DFT results

C2SiZr (space group P3m1); DFT (r2SCAN) (remark: doubtful: it includes the strain energy of another functional's geometry); formation enthalpy: -0.17 eV per atom
Br2Ni (space group R-3m), nanosheet, 1 layer; PBE+D3(BJ); formation enthalpy: -0.53 eV per atom